When a free-standing (110) film of 8 cation layers cut from monoclinic (P21/c) HfO2 (with 2 H2O taken up on each face per 38 Å² cell) is calculated with r2SCAN+rVV10 (remark: not checked against measurements; sensitive to the arrangement of H; the k-mesh can miss a band edge), the electron affinity E_vac − E_C (bulk E_C, avg. of both faces) is 1.19 eV.
We ran HSE06 on r2SCAN+rVV10 geometries on a free-standing (110) film of 8 cation layers cut from monoclinic (P21/c) Hf0.5Zr0.5O2 (Hf and Zr in alternate planes, at +3% biaxial strain, bare) (remark: not checked against measurements; the k-mesh can miss a band edge) and found that its electron affinity E_vac − E_C (bulk E_C, avg. of both faces) is 1.34 eV.
When an isolated slab with 8 metal-atom layers built from bulk ferroelectric Pca21 ZrO₂ in the (101) orientation (polar c axis, OH⁻ groups added to the positive face and H⁺ ions to the negative face, 2 of each per 37 Å² surface cell) is calculated with r2SCAN+rVV10 (remark: not checked against measurements; it may have no barrier to the lower form; sensitive to the arrangement of H; only metastable; the k-mesh can miss a band edge), the electron affinity from the bulk CBM at the positive polar surface is 1.30 eV and the bulk-based EA of the negatively polarized surface is 1.05 eV.